We ran PBEsol on a neutral Sc monovacancy in Zn2ScGe (P4/mmm) (32-site supercell) and found that its density of states N(E) averaged over approximately EF ± 0.4 eV is 0.328 states/eV per atom.